TiN(100) (clean surface), reaction MoCl5 → MoCl4* + Cl* at a full inhibitor layer of CF3COOH (bound by CF3COOH → C2O2F3* + ½ H2; 5.6 per nm²), 1.78 nm² cell, gas at 10 Pa by transition-state theory on optB88-vdW//r²SCAN+rVV10 (remark: not checked against measurements; from a constrained structure, not a true saddle; with estimated vibrations) => Arrhenius activation energy Ea with the adsorbed state as initial state, T = 400 °C 2.76 eV, common logarithm of the forward reaction rate coefficient (per second, from the adsorbed state) at 400 °C -9.9, log10 of the reaction probability at 400 °C -24.3
amorphous indium gallium zinc oxide with an atomic ratio of In:Ga:Zn = 4:2:3, In atom (bonded to 6 O at 2.12 to 2.22 Å), defect-free, quenched sample 6 by HSE06 on r²SCAN geometries (remark: such values missed their lab check, which had only other elements; a learned potential made the glass) => C_Q(¹¹⁵In) 117 MHz
gaseous Mo(CO)5(PMe3), name: pentacarbonyl(trimethylphosphine)molybdenum by r²SCAN-D4//ωB97X-D3(BJ) (remark: not checked against measurements; more diffuse functions might bind the anion more; the ion is at best metastable) => VDE of the anion 0.44 eV
Os lattice-matched in-plane to an Cu(100) substrate, 2 monolayers by r²SCAN+rVV10 => electron work function 5.45 eV, closest film–substrate contact to Cu, first film layer 2.67 Å, q_Bader per atom (first layer) -0.01 e, size of the outermost atomic layer's Hirshfeld spin moment, per atom 0.00 μB, εd − EF (top layer) -1.93 eV
hexafluorobutadiene adsorbed on hydroxylated wurtzite ZnO(10-10), with 3.0 terminal OH, 3.0 bridging OH and 3.0 H2O per nm², coverage 0.75 per nm², intact by r²SCAN+rVV10 (remark: at best metastable, as a reacted form is lower in r2SCAN+rVV10) => adsorbate net charge from Bader analysis -0.03 e, change in vacuum level on adsorption -0.07 eV
neutral loss of CClBrI from rearranged gaseous CClBr2I⁺ yielding Br⁺ by ωB97M-V//ωB97X-D3(BJ) (remark: not checked against measurements; the ion is at best metastable) => energy of dissociation at 0 K 4.36 eV
HfO2 (polar orthorhombic, No. 29) doped with Y and Nb on 3.12% and 3.12% of the cation sites respectively, stress-free, one quasi-random Hf30YNbO64 cell, uniform polarization reversal with oxygen crossing the cation planes, through Pbcm by HSE06 on r²SCAN+rVV10 geometries (remark: not checked against measurements) => barrier height for polarization switching 193.0 meV per formula unit
C [Fd-3m], B on C's site next to a vacancy of C, charge -1, spin 1, about C3v symmetry, nucleus: B with 3 C at 1.57 Å, part of the defect, 2.58 Å from the atom with the most spin by HSE06 (remark: in a test radical the isotropic part was over 25% off the all-electron value) => smallest-magnitude ¹¹B A-tensor principal component -9.92 MHz, ¹¹B principal hyperfine component A2 (intermediate in magnitude) -9.92 MHz, largest-magnitude principal value of the ¹¹B hyperfine tensor -15.9 MHz, core-polarization correction to the ¹¹B Fermi-contact hyperfine coupling 3.75 MHz
CH2CCH(ads) → CHCCH(ads) + H(ads) on the Mo(110) surface by optB88-vdW//rev-vdW-DF2 (remark: the same calculation in rev-vdW-DF2 missed its lab check) => activation energy (Ea) relative to the adsorbed reactant state 0.81 eV
Al(N(CH3)3) adsorbed on Rh(111) precovered with 11.9 AlF per nm², 1.01 nm² cell by RPBE//rev-vdW-DF2 (remark: the same calculation in rev-vdW-DF2 missed its lab check on clean surfaces; the layer rearranges into a higher form than its reference, and a lower one may exist; the search may have missed a lower arrangement of the layer) => ΔE_form (ref. Al(s), CH4(g), NH3(g), H2(g)) 5.44 eV, ΔE_ads relative to the clean surface (positive = weaker adsorption) 4.03 eV
the 180° domain wall on (10-10) in wurtzite Zn0.750Cd0.250O, the zigzag inversion boundary IDB*, one random arrangement of 216 sites by r²SCAN+rVV10 (remark: not checked against measurements) => EDW 150 mJ/m², mean domain-wall motion barrier (rigid planar wall, one step) 219 mJ/m²
OH/H-terminated Si(100)-(2×1) (one of each per dimer, all OH on the same side of the dimer row), C atom (in C6H19N3Sn; bonded to 3 H and N; one of 6 alike) of reacted Sn(NMe2)4 (split into C6H19N3Sn (with H from the slab, on Si) and C2H6N (on Si)), coverage 0.85 per nm² by r²SCAN ΔSCF on r²SCAN+rVV10 geometries (remark: its lab check passed, but had no case like this; other products may be lower) => binding energy Eb of the carbon 1s level with respect to the vacuum level of the surface without adsorbates (calibrated to one measured line) 290.53 eV